formula & case & method & remark & result \\
\hline
W(110) surface reaction step Al(CH$_{3}$)$_{3}$F(s) + WOF$_{3}$(s) → Al(CH$_{3}$)$_{2}$F(s) + WO(CH$_{3}$)F$_{3}$(s), with (s) denoting an adsorbed surface species & - & harmonic transition-state theory on optB88-vdW//rev-vdW-DF2 & the same calculation in rev-vdW-DF2 missed its lab check on barriers; a bond is so stretched that an adsorbate may be little more than its pieces; a lower path, on which other bonds change too, may exist; further bonds break past the saddle & log10 of the reverse reaction rate per site in s⁻¹ at unit coverages and 300 °C 0.6 \\
the reaction RuCl2(CO)3* + BH2* → RuCl(CO)3* + BH2Cl* on Ru(0001) & - & harmonic transition-state theory on RPBE//rev-vdW-DF2 & a ligand is bound by another atom than usual; only an estimate, as no saddle converged & log10 of the reverse reaction rate per site in s⁻¹ at unit coverages and 300 °C 5.7 \\
Ta(CH$_{3}$O)$_{4}$(NH$_{2}$)* dissociation into Ta(CH$_{3}$O)$_{3}$(NH$_{2}$)* + CH$_{3}$O* on the nitrogen-terminated (10$\bar{1}$1) surface of ε-TaN & - & harmonic transition-state theory on RPBE//rev-vdW-DF2 & - & log10 of the reverse reaction rate per site in s⁻¹ at unit coverages and 300 °C -0.5 \\
decomposition SiH$_{3}$SiH$_{2}$SiH$_{2}$* → SiH$_{3}$SiH$_{2}$* + SiH$_{2}$* on MoSi$_{2}$(110) (tetragonal, Mo/Si-terminated) & - & harmonic transition-state theory on rev-vdW-DF2 & this method missed its lab check on barriers; an adsorbate has partly split & log10 of the reverse reaction rate per site in s⁻¹ at unit coverages and 300 °C 7.9 \\
NH$_{3}$(ads) → NH$_{2}$(ads) + H(ads) on Ir(211) at a F precoverage of 14.6 nm⁻² & 1.09 nm² of surface per periodic cell & harmonic transition-state theory on rev-vdW-DF2 & this method missed its lab check on clean surfaces' barriers; the layer rearranges into a lower form than its reference; the layer rearranges into a higher form than its reference, and a lower one may exist; the layer has a lower arrangement that the search missed; the barrier may be too high, as the path starts above the reactants' lowest state; the surface itself rearranges & log10 of the reverse reaction rate per site in s⁻¹ at unit coverages and 300 °C 1.1 \\
the reaction NH* → H* + N* on Sc/Si-terminated ScSi(010) (axes c < a < b) & - & harmonic transition-state theory on rev-vdW-DF2 & this method missed its lab check on barriers & log10 of the reverse reaction rate per site in s⁻¹ at unit coverages and 300 °C 1.7 \\
bond scission step Si$_{3}$H$_{8}$* → SiH$_{3}$SiH$_{2}$SiH$_{2}$* + H* on the Co/Si-terminated (100) facet of CoSi at an initial coverage of 8.5 Cl* per nm² & 1.17 nm² of surface per periodic cell & harmonic transition-state theory on r2SCAN+rVV10//rev-vdW-DF2 & the same calculation in rev-vdW-DF2 missed its lab check on clean surfaces' barriers; the surface itself rearranges; the layer rearranges into a higher form than its reference, and a lower one may exist; the slab's lower magnetic state isn't used & log10 of the reverse reaction rate per site in s⁻¹ at unit coverages and 300 °C 10.9; log10 of the probability of reaction per impinging gas molecule at 300 °C, provided the layer does not block it -9.2 \\
elementary step SiH$_{2}$I$_{2}$* → SiHI$_{2}$* + H* on the Ni/Si-terminated NiSi(111) surface precovered by 1.9 Me-amd nm⁻² & 1.54 nm² cell, Me-amd: N,N'-dimethylacetamidinate & harmonic transition-state theory on optB88-vdW//rev-vdW-DF2 & the same calculation in rev-vdW-DF2 missed its lab check on clean surfaces' barriers; the layer rearranges into a higher form than its reference, and a lower one may exist; the search may have missed a lower arrangement of the layer; getting through the layer probably has a higher barrier; only an estimate, as no saddle converged & log10 of the reverse reaction rate per site in s⁻¹ at unit coverages and 300 °C -0.3; log10 of the probability of reaction per impinging gas molecule at 300 °C, provided the layer does not block it -0.2 \\